DFT results

| crystal | symmetry | system | functional | remark | result |
|---|---|---|---|---|---|
| AcZn₂VN₄ | I4̄2m | +2% strain applied along the [001] axis | DFT (PBEsol) | without LO-TO splitting | highest optical phonon frequency at Γ 780 cm-1 |
| Fe3AlGe2 | Cmmm | - | HISS | - | computed band gap 0.00 eV |
| YSc3S4 | Pm-3m | - | PET-OMAD-S (machine-learned potential) | - | shear modulus (VRH average) 51.94 GPa; Hill Young's modulus EH 133.6 GPa; ω_max(Γ) of the simulation cell 377.0 cm-1; alloy formation enthalpy from the Fm3̄m parent compounds YS and ScS 32.54 meV atom⁻¹; ν (Hill average) 0.286; longitudinal acoustic velocity (polycrystalline average) 6.535 km s⁻¹ |
| GaAl₅P₅Sb | P3m1 | fixed GaAl₅As₅Sb cell | DFT (r2SCAN) | - | average nearest-neighbour interatomic distance 2.454 Å; P-site bond length averaged over the 4 nearest neighbours 2.468 Å |